DFT results

1. SiH2I2 on the bare (111) surface of bixbyite Y2O3, coverage 0.52 per nm², reacted: split into SiH2I (on O and Y) and I (on Y), 1 I-Si bond opened: RPBE-D3//r2SCAN+rVV10 (remark: not checked against measurements; other products may be lower) reactive adsorption energy from the gas (negative if exothermic) -3.69 eV
2. ZnMe2 adsorbed on Si(100)-(2×1), with one H on each dimer atom, coverage 0.85 per nm², reacted: split into ZnCH3 (on Si) and CH3 (on Si), 1 Zn-C bond opened: HSE06-D3//r2SCAN+rVV10 (remark: not checked against measurements; other products may be lower) reactive adsorption energy from the gas (negative if exothermic) -0.70 eV
3. H2O adsorbed on the clean m-HfO2(-111) surface, coverage 0.76 per nm², reacted: split into OH (on Hf) and H (on O), 1 O-H bond opened: HSE06-D3//r2SCAN+rVV10 (remark: other products may be lower) reactive adsorption energy from the gas (negative if exothermic) -1.59 eV
4. NF3 adsorbed on bare θ-TaN(0001), ending in Ta, coverage 1.12 per nm², reacted: split into N (on Ta) and 3 × F (on Ta), 3 F-N bonds opened: vdW-DF2 (remark: the same calculation in r2SCAN+rVV10 missed its lab check; the surface is metastable, as it has a lower form; other products may be lower) reactive adsorption energy from the gas (negative if exothermic) -15.77 eV
5. NF3 on Si0.5Ge0.5(100)-(2×1):Cl, one Cl on every dimer atom, coverage 0.82 per nm², reacted: split into NF (on Ge and Si), F (on Si) and F (on Ge), 2 F-N bonds opened: ωB97M-V//r2SCAN+rVV10 (remark: not checked against measurements; one random arrangement of the alloy; other products may be lower) reactive adsorption energy from the gas (negative if exothermic) -5.54 eV
6. clean alpha-phase MoO3(010) substrate after SiH4 adsorption, coverage 0.77 per nm², reacted: split into SiH2 (on O) and H2 (unbound), 2 Si-H bonds opened and 1 H-H bond formed: r2SCAN+rVV10 (remark: not checked against measurements; electrons probably enter the slab's conduction band, so it's sensitive to the cell and method; other products may be lower) reactive adsorption energy from the gas (negative if exothermic) -2.08 eV
7. NH over a complete fcc-hollow H adlayer on Ru(0001), coverage 0.99 per nm², reacted: NH2 (with H from the surface, on Ru): RPBE (remark: not checked against measurements; other products may be lower) reactive adsorption energy from the gas (negative if exothermic) -3.81 eV
8. Zn(iPr)2 adsorbed on bare Cu(111), coverage 0.67 per nm², reacted: split into ZnC3H7 (on Cu) and C3H7 (on Cu), 1 Zn-C bond opened: vdW-DF2 (remark: the same calculation in r2SCAN+rVV10 missed its lab check; other products may be lower) reactive adsorption energy from the gas (negative if exothermic) -0.70 eV
9. SiH3(NiPr2) adsorbed on Ge(100)-(2×1), with one Cl on each dimer atom, coverage 0.78 per nm², reacted: split into SiC6H16NCl (with Cl from the surface, unbound) and H (on Ge), 1 Si-H bond opened: HSE06-D3//r2SCAN+rVV10 (remark: not checked against measurements; other products may be lower) reactive adsorption energy from the gas (negative if exothermic) -1.07 eV
10. AlMe2(OiPr) adsorbed on bare α-Al2O3(0001), coverage 0.73 per nm², reacted: split into AlC4H10O (on Al and O) and CH3 (on Al), 1 Al-C bond opened: RPBE-D3//r2SCAN+rVV10 (remark: not checked against measurements; counts from the monomer, though the vapour can be largely dimers; other products may be lower) reactive adsorption energy from the gas (negative if exothermic) -4.53 eV
11. Si2H6 on unpassivated amorphous InGaZnO4, coverage 0.86 per nm², reacted: split into SiOH3 (with O from the surface, unbound) and SiH3 (on O), 1 Si-Si bond opened: HSE06-D3//r2SCAN+rVV10 (remark: not checked against measurements; one small patch, and a learned potential made the glass; other products may be lower) reactive adsorption energy from the gas (negative if exothermic) -2.56 eV
12. GaMe3 adsorbed on chlorinated rutile TiO2(110), with 2.6 terminal Cl and 2.6 bridging Cl per nm², coverage 0.87 per nm², reacted: split into GaCH3 (on Cl and O) and C2H6 (unbound), 2 Ga-C bonds opened and 1 C-C bond formed: RPBE-D3//r2SCAN+rVV10 (remark: not checked against measurements; electrons probably enter the slab's conduction band, so it's sensitive to the cell and method; depends on the slab's thickness; other products may be lower) reactive adsorption energy from the gas (negative if exothermic) -2.49 eV
13. Br2 on Ir(111) with one fcc-hollow O per four surface Ir atoms in a (2×2) arrangement, coverage 0.98 per nm², reacted: split into 2 × Br (on Ir), 1 Br-Br bond opened: r2SCAN+rVV10 (remark: not checked against measurements; other products may be lower) reactive adsorption energy from the gas (negative if exothermic) -3.25 eV
14. H2S on the fluorinated (0001) surface of wurtzite ZnO, bridging F density 5.6 nm⁻², coverage 0.92 per nm², reacted: split into SH (on Zn) and H (on F), 1 S-H bond opened: ωB97M-V//r2SCAN+rVV10 (remark: not checked against measurements; the slab has an unscreened polarization field; other products may be lower) reactive adsorption energy from the gas (negative if exothermic) -0.86 eV
15. HCl adsorbed on the clean β-Mo2N(001) surface, coverage 0.69 per nm², reacted: split into Cl (on Mo) and H (on Mo), 1 Cl-H bond opened: r2SCAN+rVV10 (remark: this method missed its lab check; the surface is metastable, as it has a lower form; other products may be lower) reactive adsorption energy from the gas (negative if exothermic) -2.68 eV
16. HI adsorbed on hydroxylated monoclinic ZrO2(-111), with 4.5 bridging OH per nm², coverage 0.75 per nm², reacted: split into I (on Zr) and H (on O), 1 I-H bond opened: r2SCAN+rVV10 (remark: not checked against measurements; other products may be lower) reactive adsorption energy from the gas (negative if exothermic) -1.90 eV